First-principles data

| formula | space group | functional | atomic volume [Å³ per atom] |
|---|---|---|---|
| triclinic Ti₁₅S₂₈ | P-1, No. 2 | r²SCAN+rVV10 | 18.8 |
| triclinic Mg₁₃Cd₇Zn₁₄GeSe₃₅ | P1, No. 1 | HSEsol | 24.9 |
| triclinic PtTi₁₅O₃₂ | P1, No. 1 | r²SCAN | 10.8 |
| monoclinic Li₃BiMg₂O₆ | C2/m, No. 12 | r²SCAN+rVV10 | 9.8 |
| rhombohedral Mg₂TiGeO₆ | R3, No. 146 | HSE06 | 9.9 |
| NaSr2YCu2Zn2 | P-6m2 | r²SCAN+rVV10 | 28.5 |
| cubic CmB₆ | Pm-3m, No. 221 | r²SCAN | 9.9 |
| trigonal chromium ditelluride | P-3m1, No. 164 | r²SCAN+rVV10 | 25.9 |